Computed values

Compound & Space group & System & Method & Remark & Result \\
\hline
CdGe3Se4 & R3m & - & r2SCAN+rVV10 & - & modulus of elasticity in shear 15 GPa; Young's modulus of elasticity 41 GPa \\
CoGeTeO6 & P312 & - & r²SCAN & - & cell volume per atom 11 Å^3/atom \\
B$_{16}$IrV$_{15}$ & Pmm2 & - & r²SCAN & - & modulus of elasticity in shear 234 GPa; Young's modulus of elasticity 554 GPa \\
(01-12)-oriented HfN$_{3}$Sc$_{2}$ surface & P-3m1 & - & r²SCAN & - & specific surface energy 1.5 J/m^2 \\
HgOS & P1 & - & HSE & - & calculated band gap E$_{g}$ 2.8 eV \\
BO$_{4}$Pa & Pmma & - & r2SCAN+rVV10 & - & modulus of elasticity in shear 37 GPa; Young's modulus of elasticity 103 GPa \\
Al$_{4}$Ba$_{3}$O$_{9}$ & P6$_{3}$22 & - & HSE & - & cell volume per atom 17 Å^3/atom \\
(1 1 3)-oriented B$_{2}$Mg$_{3}$N$_{4}$ surface & Ccce & - & r²SCAN & may be polar & specific surface energy 1.0 J/m^2 \\
O$_{8}$PbZr$_{3}$ & I-42m & - & r²SCAN & - & cell volume per atom 12 Å^3/atom \\
LiC$_{32}$O$_{4}$N$_{2}$H$_{33}$ & P1 & - & r2SCAN+D4 & - & mass density 1.40 g/cm^3; E$_{hull}$ (compound itself excluded from the hull) 196 meV per atom \\
NaRh3O6 & C2/m & - & r²SCAN & - & mass density 5.42 g/cm^3; cohesive energy of the solid 4.49 eV/atom; N(E$_{F}$) 0.498 per eV per atom \\
AlLa$_{2}$O$_{6}$Ru & P2$_{1}$/c & - & r²SCAN & - & E$_{f}$ -3.0 eV/atom \\
(0 0 1)-oriented Ba$_{2}$CdPt$_{2}$Zn surface & P-4m2 & - & r²SCAN & - & work function 1.9 eV \\
TlSi9 & R-3m & no spin & r2SCAN+rVV10 & - & E$_{f}$ 0.1 eV/atom \\
Ba$_{4}$GeO$_{3}$ & P2$_{1}$/m & - & r²SCAN & - & mass density 5.69 g/cm^3; E$_{hull}$ (compound itself excluded from the hull) 63 meV per atom; cohesive energy of the solid 4.76 eV/atom; N(E$_{F}$) 0.05 per eV per atom \\
Ga$_{5}$SbSe$_{16}$Zn$_{6}$ & P-4 & - & r2SCAN+rVV10 & - & cell volume per atom 24 Å^3/atom \\